First-principles data

Formula & Symmetry & Case & Method & Remark & ΔE$_B$(Hf 4f) relative to the perfect crystal [eV] & Initial-state component of the hafnium 4f XPS chemical shift, referenced to the defect-free host [eV] & Screening contribution to the Hf 4f binding-energy shift with respect to the pristine crystal [eV] \\
\hline
ordered Hf$_{0.5}$Zr$_{0.5}$O$_2$ & Pc & Sr$_{\mathrm{Hf}}$–V$_{\mathrm{O}}$ center, polar orthorhombic phase, Hf and Zr in alternate (001) planes, charge -2, on the O site with 2 Hf at 2.04 to 2.13 Å and 1 Zr at 2.17 Å, atom: Hf with 6 O at 2.03 to 2.24 Å, 2.2 Å from the defect & r2SCAN ΔSCF & such values missed their lab check, which had only other elements; the frozen core may make Hf's shifts 10 to 20% too large & -0.98 & -0.47 & -0.51 \\